Computed values

1. Na2ZnSiSe2S2 (C2): HSE06 (remark: doubtful: it relaxed to a cell whose proportions differ from the given one's by over 8%) volume per atom 24 Å³/atom